DFT results

formula & space group & case & method & energy gap E$_g$ of the r²SCAN calculation used as input to G₀W₀ [eV] \\
\hline
Ni$_4$ZnO$_5$ & #12 & - & DFT (r2SCAN) & 2.30 \\
γ-MnO$_2$ & #12 & start: r²SCAN & DFT (r2SCAN) & 0.79 \\
V$_2$MnO$_4$ & #88 & start: r²SCAN & DFT (r2SCAN) & 0.60 \\
FeK$_2$RbF$_6$ & #225 & start: r²SCAN & DFT (r2SCAN) & 2.72 \\